Simulation summary

formula  space group  system  functional  result
wolframite-type MoMgO₄  P2/c  -  the Bethe-Salpeter equation (on r2SCAN's bands)  Bethe-Salpeter binding energy Eb of the first singlet exciton 0.872 eV; energy of the first bright exciton relative to the lowest singlet exciton 30 meV; total oscillator strength per unit volume of the lowest-energy bright exciton 1.24 per nm³; lowest bright exciton oscillator strength for optimally polarised light 3.7 per nm³; singlet–triplet exchange splitting of the lowest exciton 279.7 meV
tetragonal YPO₄  -  -  the Bethe-Salpeter equation (on r2SCAN's bands)  Bethe-Salpeter binding energy Eb of the first singlet exciton 1.243 eV; energy of the first bright exciton relative to the lowest singlet exciton 134 meV; total oscillator strength per unit volume of the lowest-energy bright exciton 6.39 per nm³; singlet–triplet exchange splitting of the lowest exciton 121.4 meV
Li₆NBr₃  Fm3̄m  -  the Bethe-Salpeter equation (on r2SCAN's bands)  Bethe-Salpeter binding energy Eb of the first singlet exciton 0.475 eV; energy of the first bright exciton relative to the lowest singlet exciton 0.000 meV; total oscillator strength per unit volume of the lowest-energy bright exciton 1.65 per nm³
Cs₂S₃O₆  C2/c  gap: G0W0  the Bethe-Salpeter equation (on r2SCAN's bands)  Bethe-Salpeter binding energy Eb of the first singlet exciton 2.710 eV; energy of the first bright exciton relative to the lowest singlet exciton 1606 meV; energy difference ΔE between the first non-dark singlet state and the lowest singlet state 805 meV; total oscillator strength per unit volume of the lowest-energy bright exciton 0.11 per nm³; lowest bright exciton oscillator strength for optimally polarised light 0.3 per nm³; singlet–triplet exchange splitting of the lowest exciton 575.5 meV
SnSO4  C2  -  the Bethe-Salpeter equation (on r2SCAN's bands)  Bethe-Salpeter binding energy Eb of the first singlet exciton 0.425 eV; energy of the first bright exciton relative to the lowest singlet exciton 0.000 meV; energy difference ΔE between the first non-dark singlet state and the lowest singlet state 0.000 meV; total oscillator strength per unit volume of the lowest-energy bright exciton 1.57 per nm³; lowest bright exciton oscillator strength for optimally polarised light 4.7 per nm³; singlet–triplet exchange splitting of the lowest exciton 1014.3 meV
Na₂KH₃  C2/m  -  the Bethe-Salpeter equation (on r2SCAN's bands)  Bethe-Salpeter binding energy Eb of the first singlet exciton 0.975 eV; energy of the first bright exciton relative to the lowest singlet exciton 193 meV; total oscillator strength per unit volume of the lowest-energy bright exciton 4.88 per nm³; lowest bright exciton oscillator strength for optimally polarised light 14.6 per nm³; singlet–triplet exchange splitting of the lowest exciton 431.8 meV
HfHg₂Cl₆  C2/m  -  the Bethe-Salpeter equation (on r2SCAN's bands)  Bethe-Salpeter binding energy Eb of the first singlet exciton 0.473 eV; energy of the first bright exciton relative to the lowest singlet exciton 0.000 meV; energy difference ΔE between the first non-dark singlet state and the lowest singlet state 0.000 meV; total oscillator strength per unit volume of the lowest-energy bright exciton 1.83 per nm³; lowest bright exciton oscillator strength for optimally polarised light 5.5 per nm³
HgKSbSe₃  P2₁3  -  the Bethe-Salpeter equation (on r2SCAN's bands)  Bethe-Salpeter binding energy Eb of the first singlet exciton 0.232 eV; energy of the first bright exciton relative to the lowest singlet exciton 0.000 meV; energy difference ΔE between the first non-dark singlet state and the lowest singlet state 0.000 meV; total oscillator strength per unit volume of the lowest-energy bright exciton 0.68 per nm³; lowest bright exciton oscillator strength for optimally polarised light 0.7 per nm³; singlet–triplet exchange splitting of the lowest exciton 102.2 meV
KZnInCl4  Pnma  -  the Bethe-Salpeter equation (on r2SCAN's bands)  Bethe-Salpeter binding energy Eb of the first singlet exciton 1.029 eV; energy of the first bright exciton relative to the lowest singlet exciton 0.000 meV; energy difference ΔE between the first non-dark singlet state and the lowest singlet state 0.000 meV; total oscillator strength per unit volume of the lowest-energy bright exciton 2.97 per nm³; lowest bright exciton oscillator strength for optimally polarised light 8.9 per nm³; singlet–triplet exchange splitting of the lowest exciton 1117.4 meV
TiNaRbO₃  Cmcm  -  the Bethe-Salpeter equation (on r2SCAN's bands)  Bethe-Salpeter binding energy Eb of the first singlet exciton 1.800 eV; energy of the first bright exciton relative to the lowest singlet exciton 0.000 meV; energy difference ΔE between the first non-dark singlet state and the lowest singlet state 0.000 meV; total oscillator strength per unit volume of the lowest-energy bright exciton 0.18 per nm³; lowest bright exciton oscillator strength for optimally polarised light 0.5 per nm³; singlet–triplet exchange splitting of the lowest exciton 46.6 meV
KNaO  P4/nmm  -  the Bethe-Salpeter equation (on r2SCAN's bands)  Bethe-Salpeter binding energy Eb of the first singlet exciton 0.650 eV; energy of the first bright exciton relative to the lowest singlet exciton 0.000 meV; energy difference ΔE between the first non-dark singlet state and the lowest singlet state 0.000 meV; total oscillator strength per unit volume of the lowest-energy bright exciton 2.50 per nm³; lowest bright exciton oscillator strength for optimally polarised light 3.7 per nm³; singlet–triplet exchange splitting of the lowest exciton 111.3 meV
In(NO2)Cl2  C2/c  -  the Bethe-Salpeter equation (on r2SCAN's bands)  Bethe-Salpeter binding energy Eb of the first singlet exciton 2.786 eV; E(first bright exciton) − E(S1) 1645 meV; total oscillator strength per unit volume of the lowest-energy bright exciton 0.48 per nm³; lowest bright exciton oscillator strength for optimally polarised light 1.5 per nm³; singlet–triplet exchange splitting of the lowest exciton 1190.6 meV
NaLiS  Pnma  -  the Bethe-Salpeter equation (on r2SCAN's bands)  Bethe-Salpeter binding energy Eb of the first singlet exciton 0.366 eV; energy of the first bright exciton relative to the lowest singlet exciton 0.000 meV; energy difference ΔE between the first non-dark singlet state and the lowest singlet state 0.000 meV; total oscillator strength per unit volume of the lowest-energy bright exciton 1.65 per nm³; lowest bright exciton oscillator strength for optimally polarised light 4.9 per nm³; singlet–triplet exchange splitting of the lowest exciton 53.3 meV
Ba2TiSnO6  Fm-3m  -  the Bethe-Salpeter equation (on r2SCAN's bands)  Bethe-Salpeter binding energy Eb of the first singlet exciton 0.955 eV; energy of the first bright exciton relative to the lowest singlet exciton 477 meV; singlet–triplet exchange splitting of the lowest exciton 164.1 meV
Ba₃NaS₃Br  R3m  -  the Bethe-Salpeter equation (on r2SCAN's bands)  Bethe-Salpeter binding energy Eb of the first singlet exciton 0.419 eV; energy of the first bright exciton relative to the lowest singlet exciton 4 meV; total oscillator strength per unit volume of the lowest-energy bright exciton 0.14 per nm³; lowest bright exciton oscillator strength for optimally polarised light 0.2 per nm³; singlet–triplet exchange splitting of the lowest exciton 22.8 meV
PI3  P63cm  gap: HSE06  the Bethe-Salpeter equation (on r2SCAN's bands)  Bethe-Salpeter binding energy Eb of the first singlet exciton 0.526 eV; energy of the first bright exciton relative to the lowest singlet exciton 373 meV; total oscillator strength per unit volume of the lowest-energy bright exciton 1.31 per nm³; lowest bright exciton oscillator strength for optimally polarised light 3.9 per nm³; singlet–triplet exchange splitting of the lowest exciton 311.9 meV